Computed values

Task: estimate the DFT-PBEsol result for TaW5 (Cmmm).
Answer: atomic volume 15.9 A^3/atom

Task: estimate the DFT-PBEsol result for Ru7Co (Fm-3m).
Answer: E_form 0.14 eV per atom